DFT results

PBEsol ΔSCF on r²SCAN geometries run on diamond cubic Si in #227, F–B complex (F_i–B_Si), charge 0, atom: Si with 1 F at 1.77 Å, 1 B at 2.01 Å and 2 Si at 2.37 Å, 1.8 Å from the defect (remark: such values missed their lab check; one k-point can split like atoms by about 0.3 eV; the frozen core may make Si's shifts 10 to 20% too large) finished: ΔBE(Si 2p) vs. defect-free bulk = 1.09 eV
r²SCAN ΔSCF on HSE06 geometries run on nitrided SiO2 on the polar faces of 4H-SiC, Si atom (bonded to 2 O at 1.65 to 1.67 Å, 1 N at 1.77 Å and 1 Si at 2.32 Å; 1.5 Å from the defect's centre; 2.4 Å into the amorphous SiO2 from the interface at the Si face (0001) of 4H-SiC) at an O vacancy (charge 0; 3.0 Å into the amorphous SiO2 from the interface at the Si face (0001) of 4H-SiC) in a stack (remark: atoms' shifts narrowly missed their lab check; one small model of the interface; the frozen core made Si's shifts 12% too large in test molecules) finished: Si 2p CLS vs. the same atom with the defect absent = -1.01 eV